Simulation summary

rVV10 run on monoclinic In2SiGeS6 [Cm] (remark: doubtful) finished: reciprocal of the direction-averaged inverse hole effective mass = 0.652 mₑ